Computed values

compound & space group & system & functional & remark & result \\
\hline
interstitial O near the interface of amorphous HfO2 on monolayer MoS2 & - & 0.1 Å into the monolayer MoS2 from interface 2, bonded to 3 Hf at charge +2, bonded to 3 Hf at charge -2 & HSE06+D3(BJ) & one site in one model; the defect moves or rebonds away from this site & total spin magnetisation in charge state +2 0.00 μB; shortest bond distance from the O atom, to a neighbouring Hf, charge state +2 2.006 Å; intrinsic atomic orbital (IAO) partial charge of O in charge state +2 -0.78 e \\
HfC & Fm$\bar{3}$m & osmium impurity atoms dissolved, chemical potentials bounded by the elemental phases or spontaneous vacancy formation, competing compounds not considered & RPBE on r2SCAN geometries & not checked against measurements & activation energy for interstitial diffusion at equilibrium under Hf-rich conditions, referenced to the most stable site 6.70 eV; activation energy for interstitial diffusion at equilibrium under C-rich conditions, referenced to the most stable site 7.82 eV \\
dissociation of Al(CH$_{3}$)$_{2}$Cl* into Al(CH$_{3}$)$_{2}$* and Cl* on the Al-terminated Al$_{3}$Ta(110) surface precovered with 17.2 Al atoms/nm² & - & supercell area of 1.4 nm² & optB88-vdW//rev-vdW-DF2 & the same calculation in rev-vdW-DF2 missed its lab check on clean surfaces' barriers & energy barrier for the surface reaction from the adsorbed initial state 0.23 eV; E$_{a}$,rev (from separately adsorbed products) 0.12 eV; transition-state energy relative to the gas-phase reactant -0.79 eV \\
NH$_{2}$/NH-terminated β-Si$_{3}$N$_{4}$(0001) with 6.0 NH$_{2}$ nm⁻² and 6.0 NH nm⁻² & - & C atom (in C8H21N3Ta; bonded to 2 H, N and C; one of 2 alike) of the adsorbed product of the step N-Ta(NtBu)(NEt2)2* + NH3 → N-Ta(NtBu)(NH2)(NEt2)* + HNEt2 (earlier: Ta(NtBu)(NEt2)3 binds at N-H and loses NEt2 as HNEt2), surface coverage 0.67 nm⁻² & r2SCAN+rVV10 & the product may have lower forms & d(C–H) 1.10 Å; d(C–N) 1.45 Å; C-C bond distance 1.52 Å; height relative to the topmost heavy atom of the surface before adsorption 3.2 Å \\
gas-phase ion-pair formation e⁻ + Si(NMe2) → Si⁻ + NMe2⁺ (rearranged) + e⁻ & - & - & CCSD(T)//ωB97X-D3(BJ) & not checked against measurements & thermochemical threshold at 0 K 8.27 eV \\
the reaction SiH2I2* → SiHI2* + H* on Ni-terminated δ-Ni2Si(100) (axes b < a < c) precovered with 2.9 PF3 per nm² & - & 1.05 nm² cell & r2SCAN+rVV10//rev-vdW-DF2 & the same calculation in rev-vdW-DF2 missed its lab check on clean surfaces' barriers; the layer rearranges into a higher form than its reference, and a lower one may exist & E$_{a}$,rev (from separately adsorbed products) 0.33 eV; transition-state energy relative to the gas-phase reactant -2.40 eV; E$_{TS}$(covered) − E$_{TS}$(clean), both relative to the gas phase 0.36 eV \\
α-In$_{2}$Se$_{3}$-type monolayer of Ga$_{2}$S$_{2}$Se (S-Ga-S-Ga-Se from the bottom) & - & relative to the polar form with its fourfold metal at the bottom, AbCaB form (both metals sixfold, middle anion centred), own relaxed lattice & r2SCAN+rVV10 & not checked against measurements & relative energy (polar phase set to zero) 482.91 meV per 5-atom cell \\
Al$_{3}$GaP$_{4}$ & P$\bar{4}$3m & antimony-on-aluminum substitution, alloy with ordered site occupancies & DD-RSH-CAM & - & zero-phonon line (ZPL) for hole capture at q = +1 1.41 eV; Franck–Condon shift for hole capture at charge +1 0.28 eV; mean phonon energy E$_{ph}$ for capture of a hole by the +1 charge state 40 meV; lower bound on the Huang–Rhys factor S for hole capture in charge state +1 7.0; classical hole capture barrier (q = +1) 1.15 eV; emission maximum assuming radiative hole capture by a center of charge +1 1.13 eV \\
adsorbed Ni(CH$_{3}$N(CH$_{2}$)CH$_{2}$CH$_{2}$N(CH$_{3}$)CH$_{3}$)Cl$_{2}$ on the aluminum-terminated (100) surface of NiAl & - & - & rev-vdW-DF2 & - & net Bader charge of the adsorbate -3.04 e; adsorption-induced work function shift Δφ for a surface area of 1.49 nm² per adsorbate -0.85 eV; largest harmonic frequency of the adsorbed species 3064 cm^-1 \\
fully strained Al$_{0.25}$Ga$_{0.75}$N on (0001) GaN & - & Al atom (bonded to 3 N at 1.87 to 1.91 Å; 1.9 Å from the defect's centre; 1.0 Å into the Al0.25Ga0.75N from the interface at the N face (000-1) of GaN) at an N vacancy (charge 0; spin moment 1 μB; 1.6 Å into the Al0.25Ga0.75N from the interface at the N face (000-1) of GaN) in a stack & HSE06 ΔSCF & atoms' shifts narrowly missed their lab check; one small model of the interface; the alloy is an ordered stand-in; the mean of any spin-split line; includes a move of the unpaired electrons, which photoemission may not show; the frozen core made Al's shifts 12% off in test molecules & Al 2p chemical shift relative to the same atom in the absence of the defect 0.00 eV \\
Mo_Al near the a-Al$_{2}$O$_{3}$/monolayer MoS$_{2}$ interface & - & 5.0 Å from interface 1 in a-Al$_{2}$O$_{3}$, coordinated by 4 O & HSE06+D3(BJ) & one site in one model; one charge is only metastable; the glass itself may hold the carrier; includes a wider rearrangement of the stack; not converged with the cell's size; this method missed its lab check & E(+3/+2) − E$_{v}$, 1L-MoS$_{2}$ -0.07 eV; (+3/+2) charge transition level relative to the monolayer MoS$_{2}$ CBM, measured downward 2.19 eV; thermodynamic charge-state transition energy (+3/+2) measured from the valence band top of amorphous Al$_{2}$O$_{3}$ 0.70 eV; E$_{CBM}$(a-Al$_{2}$O$_{3}$) − ε(+3/+2) 4.74 eV \\
amorphous In-Ga oxide (In:Ga = 3:1) & - & H atom (neighbours Ga at 1.73 Å (which has 4 O), In at 2.25 Å (5 O); nearest O at 2.45 and 2.58 Å) at interstitial H (charge -1; as H on metal; nearest metals Ga at 1.7 Å, In at 2.3 Å, Ga at 2.9 Å, Ga at 3.2 Å and In at 3.3 Å) & r²SCAN & such values missed their lab check, which had only other elements; a learned potential made the glass; usually not the lowest form at this charge & ²H quadrupolar coupling constant (C_Q) 0.053 MHz; asymmetry η$_{Q}$ of the quadrupole coupling tensor 0.09 \\
Cr_Ga substitutional defect at the 180° DW on (21$\bar{3}$0) in wz-GaN & - & IDB*, kink density 1 per 2.5 cells, wall displacement via kink migration, charge 0, wall coverage one defect per 87 Å² & LDA on r2SCAN+rVV10 geometries & not checked against measurements & DW migration barrier, defect-free, same wall area 1.146 eV \\
a free-standing (011) film of 8 cation layers cut from polar orthorhombic (Pca21) HfO2 & - & polar axis c, at -3% biaxial strain, with 1 × (OH⁻ added on the positive face and H⁺ added on the negative face) per 35 Å² cell & r2SCAN+rVV10 & not checked against measurements; the bare film is only metastable; it may have no barrier to the lower form; sensitive to the arrangement of H; only metastable & change in ionization potential relative to the bare film (from the bulk VBM, averaged over both surfaces) -0.51 eV \\
amorphous In-Zn oxide (In:Zn = 1:2) & - & O atom (bonded to 2 In and 1 Zn at 1.96 to 2.06 Å), defect-free, quenched sample 5 & HSE06 on r2SCAN geometries & such values missed their lab check; a learned potential made the glass & nuclear quadrupole coupling constant C_Q of ¹⁷O 4.53 MHz \\
RuCl4 adsorbed on Zn-precovered Ru(0001) with 15.7 Zn atoms per nm² & - & supercell area of 1.02 nm² & optB88-vdW//rev-vdW-DF2 & the same calculation in rev-vdW-DF2 missed its lab check on clean surfaces & surface binding energy of the adsorbate, E$_{b}$ (negative if bound) -3.83 eV \\
the gas-phase ligand exchange Co(Me-amd)2 + Zn(C2H5)2 → Co(Me-amd)(C2H5) + Zn(Me-amd)(C2H5) & - & Me-amd: N,N'-dimethylacetamidinate & PBE0-D3(BJ)//ωB97X-D3(BJ) & not checked against measurements; a ground state's spin is unsure & molar reaction enthalpy Δ$_{r}$H at T = 298 K 58.6 kJ/mol \\
Re_5 cluster on α-cristobalite SiO$_{2}$(101) with 4.9 single silanols per nm² & - & lowest-energy structure found, unreacted with the surface & rev-vdW-DF2 & the same calculation in r2SCAN+rVV10 missed its lab check; may include a change of the surface itself; rests on an intact structure that is metastable against reacting with the surface & cluster binding energy per atom vs. separated adatoms on the surface (positive = bound) 3.91 eV; E_(N−1) + E$_{1}$ − E$_{N}$ (adsorbed clusters and isolated adatom) 4.98 eV; energy per atom relative to the bulk metal 3.91 eV; E$_{b}$ = (E$_{slab}$ + n E$_{atom}$ − E$_{cluster}$/slab)/n 4.17 eV; energy required to break up into separate 3- and 2-atom clusters on the surface 5.90 eV \\
(010) surface of fluorinated β-Ga$_{2}$O$_{3}$, 11.6 F atoms/nm² & - & ligand transfer F* + Ga(NMe2)3 → NMe2* + GaF(NMe2)2, which hands NMe2 to a top Ga atom (originally bonded to 3 F and 2 O), 1.37 nm² supercell & r2SCAN+rVV10 & the surface is metastable, as it has a lower form & length of the newly formed N-Ga bond in the product 2.03 Å \\
amorphous InGaZnO_x (In/Ga/Zn molar ratio 1/3/2) & - & Ga atom (bonded to 4 O at 1.83 to 1.88 Å), quenched structure 6, no defects & r²SCAN & such values missed their lab check; a learned potential made the glass & ⁷¹Ga C_Q -17.6 MHz; asymmetry η$_{Q}$ of the quadrupole coupling tensor 0.34 \\
amorphous ternary oxide containing indium and gallium in a mole ratio of 1 to 1 & - & In atom (bonded to 5 O; to 4 O without the defect; 3.93 Å from the defect) at interstitial H (charge -1; as H on metal; nearest metals In at 1.8 Å, In at 2.0 Å, Ga at 3.1 Å, Ga at 3.5 Å and Ga at 3.7 Å) & r²SCAN & not checked against measurements; a learned potential made the glass; usually not the lowest form at this charge; without the cell's charged background, about 0.2 eV higher per unit of positive charge; with the core hole its sign may differ & ΔE$_{B}$(In 1s, initial state) with respect to the pristine-film In average -0.14 eV; initial-state chemical shift of the In 1s XPS binding energy from the same atom's defect-free value -0.21 eV \\
wurtzite GaN & P6$_{3}$mc & aluminum–fluorine defect pair (Al$_{Ga}$–F$_{N}$), charge +1, spin 1/2, about Cs symmetry, nucleus: N with 4 Ga at 1.91 to 1.97 Å, 3.75 Å from the atom with the most spin, mean of 2 alike & PBEsol on HSE06 geometries & this charge is never the stable one & ¹⁴N isotropic hyperfine coupling constant 11.4 MHz; axial part b of the ¹⁴N hyperfine interaction (A∥ = a$_{iso}$ + 2b) 1.09 MHz; ¹⁴N quadrupole coupling constant e²qQ/h 0.47 MHz; Voronoi spin population of the atom 0.027 electrons \\
zinc-blende GaP & F-43m & Cd on Ga's site next to Zn on Ga's site, charge -1, spin 1/2, about Cs symmetry, nucleus: P with 4 Ga at 2.36 to 2.37 Å, 7.55 Å from the atom with the most spin & r2SCAN on HSE06 geometries & the isotropic part lacks core polarization & ³¹P isotropic hyperfine interaction a$_{iso}$ 19.4 MHz; dipolar ³¹P hyperfine coupling T (A∥ = A$_{iso}$ + 2T) 11.2 MHz \\
the gas-phase ligand exchange Hf(CH3O)(CH3)3 + Al(CH3)3 → Hf(CH3)4 + Al(CH3O)(CH3)2 & - & - & PBE0-D3(BJ)//ωB97X-D3(BJ) & not checked against measurements & molar reaction enthalpy Δ$_{r}$H at T = 298 K 52.4 kJ/mol \\